Calculated properties

| crystal | symmetry | case | functional | surface energy σ [J/m²] |
|---|---|---|---|---|
| LaYO2(O2) | Cm | (201) surface | DFT-r2SCAN | 0.91 |
| CuMgInTe3 | Cm | (112) surface | DFT-r2SCAN | 0.37 |